Simulation summary

We ran r2SCAN with independent particles and HSE06's gap, at long wavelengths on Ba<sub>2</sub>Sr<sub>2</sub>CaTi<sub>5</sub>O<sub>15</sub> (Amm2) and found that its long-wavelength birefringence in the independent-particle approximation is 0.046 and its index of refraction n(λ → ∞) at the independent-particle level is 2.19. When Ca<sub>2</sub>Pd<sub>3</sub>O<sub>8</sub> (C2/m) is calculated with r2SCAN+U, the four-phonon contribution to the total scattering rate of heat-carrying phonons at 300 K (BTE, r2SCAN+U) is 3.4 %. We ran r²SCAN on SrH2Cl4 (Fdd2) and found that its theoretical bandgap energy is 6.29 eV. We ran r²SCAN on Ti<sub>3</sub>C<sub>2</sub>As (P6<sub>3</sub>/mmc) and found that its K<sub>0</sub> is 203 GPa.